Simulation summary

Compound  Symmetry  Case  Method  Remark  Result
interstitial O in amorphous In-Ga-Zn oxide (In:Ga:Zn = 3:1:1)  -  at a site where it rests at charge 0 as a peroxide ion, with O bonded to Zn at 2.00 Å, In at 2.19 Å, In at 2.21 Å, and O bonded to In at 2.33 Å, In at 2.42 Å, Zn at 2.50 Å, In at 2.55 Å  DD-PBE0  a learned potential made the glass; not checked against measurements, and a related check on crystals missed; a single hole may be bound too weakly; one site in one model  Ec − ε(0/-) 0.92 eV; Ec − ε(-/2-) 1.22 eV; ε(0/-) − Ev 1.98 eV; ε(-/2-) − Ev 1.68 eV
Ni4Au2Si7  C2/m  r2SCAN structure, axes b < c < a  r2SCAN+SOC + Boltzmann transport with a constant mean free path  not checked against measurements  three-axis-averaged transverse orbital Δρ/ρ(0) at Bℓ = 100 T nm (ℓ the mean free path) 1.5 %; three-axis-averaged transverse orbital Δρ/ρ(0) at Bℓ = 1000 T nm (ℓ the mean free path) 40 %; longitudinal orbital magnetoresistance Δρ/ρ at Bℓ = 100 T nm, averaged over three axes 0.76 %; longitudinal orbital magnetoresistance Δρ/ρ at Bℓ = 1000 T nm, averaged over three axes 18 %
non-crystalline In–Ga–Zn oxide with [In]:[Ga]:[Zn] = 2:2:1  -  O atom (bonded to 2 In and 1 Ga; 3.06 Å from the defect) at interstitial H (charge -1; as a hydroxyl; nearest metals Ga at 2.5 Å, In at 2.7 Å, Ga at 3.2 Å, In at 3.2 Å and Ga at 3.5 Å)  r2SCAN  not checked against measurements; a learned potential made the glass; it may ionize in a larger cell; metals trap two of the electrons, and in HSE06 such forms are almost never as stable as charge +1; includes a lasting rearrangement of the glass; without the cell's charged background, about 0.2 eV higher per unit of positive charge; with the core hole its sign may differ  O 1s XPS binding energy shift (initial-state approximation) referenced to the mean of all O sites in the defect-free film -0.56 eV; initial-state O 1s core-level binding energy shift relative to the same atom in the defect-free structure -0.45 eV
CaCu5-type YCu₅  -  r2SCAN structure  LAK + Boltzmann transport with a constant mean free path  the same calculation in r2SCAN missed its lab check; so anisotropic that a polycrystal's value can lie far from the mean  ordinary low-field Hall coefficient RH for B ∥ a at 295 K (negative for electrons) -0.633 ×10⁻¹⁰ m³/C; RH (ordinary, B → 0, B ∥ c, T = 295 K, negative if electron-like) -3.08 ×10⁻¹⁰ m³/C; direction-averaged ordinary low-field Hall coefficient RH at 295 K (negative for electrons) -1.45 ×10⁻¹⁰ m³/C
(101) surface of α-cristobalite SiO₂ with a single-silanol density of 4.9 nm⁻²  -  C atom (in a molecule with no bond to the surface; bonded to 2 H and 2 C; one of 2 alike) of intact adsorbed BuNH2, coverage 0.61 per nm²  r2SCAN ΔSCF on r2SCAN+rVV10 geometries  its lab check passed, but had no case like this  C 1s BE (vs. E_vac of the adsorbate-free surface, one-point calibration to experiment) 290.23 eV
2 QL α-In₂Se₃ film (octahedral sides in, tetrahedral sides out) sheared from AbBcA BaCcB to AbBcA CbAaC stacking order  -  under a vertical pressure of 0.5 GPa, sites lettered from the bottom, anions in capitals  optB86b-vdW  not checked against measurements; a layer's own planes slip at some shifts, so it may keep its form only by symmetry; sensitive to the choice of valence shells; a change to the β form may be easier than sliding  sliding energy barrier 30.17 meV per unit cell; interlayer slip barrier per unit interface area 2.127 meV/Å²
beta-silicon nitride  -  Sb substitutional on Si, charge +1, no free-carrier scattering, 1e20 defects/cm³  PBEsol (partly with r2SCAN force constants) + T-matrix and Boltzmann transport  the same calculation in r2SCAN missed its lab check on dopants that give free carriers; the defect's scattering is probably a little low; may not be converged in the phonon mesh; this method makes the pure crystal's conductivity far too high  lattice thermal conductivity perpendicular to the c axis at room temperature 46.6 W/mK; lattice thermal conductivity along the c axis at room temperature 86.1 W/mK
(2̄01) twin boundary in monoclinic ZrO₂  -  -  r2SCAN  -  r_max of interstitial sites (site centre to nearest nucleus) 2.25 Å